WMoSeTe3 (P-3m1) / rev-vdW-DF2 / a 3.477 Å / cell parameter along the c axis 27.69 Å / ρ 8.494 g/cm3 / average nearest-neighbour interatomic distance 2.675 Å
MnCo4Ni3 (P-4m2), +2% uniaxial strain along [001], other dimensions held / DFT-LDA / net magnetic moment μ 1.37 μB/atom
InFeO3 (R-3c) / DFT-LDA / electronic density of states near the Fermi level (within about 0.2 eV) 0.584 states/eV per atom / spin polarization around the Fermi energy -44.83 % / largest local spin magnetic moment μ_spin 1.870 μB
NaTlSn2As4 (I-4), at 3 GPa / PET-MAD-S 1.6+D3(BJ) (machine-learned potential) / V/N 27.6 Å^3/atom
CuAu-ordered GaP0.5As0.5 / r2SCAN meta-GGA (remark: without LO-TO splitting) / top zone-centre optical mode 354 cm-1
Ge1 N8 Si2 Sn3 (Pm, #6) / GGA-PBEsol / electron band mass 0.24 m_e
ordered CoGe0.5Si0.5 (P4/mmm, #123), under 8 GPa pressure / LDA (VWN) / calculated VBM–CBM gap 0.00 eV
germanium nitride (Fd-3m, #227), cell parameters taken from Si3N4 / GLLB-SC / electron band mass 0.38 m_e